Calculated properties

[LDA] ScTe2 [P-3m1, trigonal]: density = 6.09 g/cm³, energy above competing phases = 131 meV/atom, states at Fermi level = 0.60 per eV per atom
[r²SCAN] Al9Ir3Y2 [Cmcm, orthorhombic], (310) facet: work function = 3.6 eV
[r²SCAN+U+rVV10] Ni6V2W2O17 [R32]: shear modulus = 41 GPa, Young's modulus = 107 GPa
[r²SCAN+rVV10] Li8Ga3C18 [P3m1]: net magnetic moment = 0.0 μB/atom
[r²SCAN] PbCs2Te2 [Ibam, orthorhombic]: formation energy = -1.0 eV/atom
[r²SCAN] Ir16Y7SbO48 [P-31m, trigonal]: formation energy = -1.6 eV/atom
[r²SCAN] Ni8Ca2CSb4 [I-42m, tetragonal], without spin polarization: formation energy = -0.2 eV/atom
[r²SCAN] Mo3ScN6 [P63/mcm, hexagonal], (0001) facet: surface energy = 2.2 J/m2